Formula; Space group; System; Functional; Remark; Result
gaseous (CH2SiCl2)2⁻; -; doublet, anion of: 1,1,3,3-tetrachloro-1,3-disilacyclobutane; ωB97X-D3(BJ); -; "shortest Si–Cl bond length 2.079 angstrom; longest Si–Cl bond length 2.282 angstrom; shortest Si–C bond length 1.846 angstrom; longest Si–C bond length 1.936 angstrom; C-H bond distance 1.088 angstrom"
BaTiO3 crystallized in a perovskite lattice; -; R3m, cell relaxed at zero pressure; DFT-PBEsol; not checked against measurements; "lowest non-acoustic phonon frequency at the gamma point (20-atom cell, LO-TO splitting omitted) 100 1/cm; maximum zone-center optical frequency ω_max for the 20-atom cell excluding LO-TO splitting 768 1/cm"
clean (0001) surface of ruthenium; -; Si atom (bonded to 2 Cl, and to 3 Ru of the surface) of intact adsorbed SiCl2, adsorbed at a surface density of 0.99 × 10¹⁴ per cm²; r2SCAN on r2SCAN+rVV10 geometries; at best metastable, as a reacted form is lower; "ground-state q_Bader(Si) 1.57 e; Bader charge on Si in the core-hole state, including the charge of the hole 0.69 e; increase in the adsorbate's Bader electron population with the core hole (an overestimate of the charge transfer) 1.46"
cobalt disilicide; Fm-3m, #225; substitutional Sn on the Co site (Sn_Co); DFT (r2SCAN); -; "defect relaxation volume (192-site supercell) 20.4 Å³; separation between the defect atom and its nearest Si neighbour 2.62 angstrom; Q_Bader(Sn), defect atom -0.29 e"
a-SiO2 with a surface fluorine concentration of 4.1 at./nm²; -; "etch step (*O)SiF3 + HF(g) + HF(g) → *OH + HF(g) + SiF4(g) (HF breaking the last Si-O back bond, with a second HF as the proton's relay; once the site has reacted with 1 HF), Si site with initial Si-F bond lengths of 1.56, 1.57 and 1.57 Å and Si-O of 1.61 Å, cleavage of the 1.61 Å bond, 1.45 nm² surface cell"; HSE06-D3(BJ)//r2SCAN+rVV10; "r2SCAN+rVV10 missed its lab check on barriers; one patch of a glass that a learned potential made; one site of one small amorphous model; the surface is metastable, as it has a lower form"; "activation barrier relative to the adsorbed reactants 0.82 eV; ΔE_TS vs. isolated reactants 0.21 eV; E(TS) − E(adsorbed products) 1.04 eV; largest forward energy span between any two states of the reaction profile, including desorption 0.82 eV"
oxidative addition reaction RhCl3 + HCl → RhHCl4 in the gas phase; -; -; CCSD(T)//ωB97X-D3(BJ); "the same calculation in ωB97M-V missed its lab check on activation energies; a ground state's spin is unsure; its basis overbinds saddles with such heavy atoms, so the barrier is probably too low"; transition-state enthalpy relative to the separated reactants at 298 K for the triplet pathway 98.1 kJ mol⁻¹
gas-phase dissociation ZrCl2(OMe)⁺ → ZrCl2⁺ + OCH3; -; -; ωB97M-V//ωB97X-D3(BJ); not checked against measurements; E_diss at 0 K 5.27 eV
Si(111), with one H on each top Si atom; -; etch step (*Si)SiH2(OH) + HF(g) → *SiH + SiH2F(OH)(g) (HF breaking the last Si-Si back bond), 1.15 nm² cell; transition-state theory on ωB97M-V//r2SCAN+rVV10 with a CCSD(T) cluster correction; r2SCAN+rVV10 missed its lab check on barriers; "log10 of the rate per empty site in s⁻¹ for gas-phase reactant at 1 Torr crossing the barrier at 25 °C -20.8; log10 of the rate per empty site in s⁻¹ for gas-phase reactant at 1 Torr crossing the barrier at 250 °C -10.8; log10 of the rate per empty site in s⁻¹ for gas-phase reactant at 1 Torr crossing the barrier at 600 °C -5.4; log10 of the rate coefficient in s⁻¹ for crossing the activation barrier from the adsorbed state, 25 °C -16.8; log10 of the rate coefficient in s⁻¹ for crossing the activation barrier from the adsorbed state, 250 °C -4.5; log10 of the rate coefficient in s⁻¹ for crossing the activation barrier from the adsorbed state, 600 °C 2.1"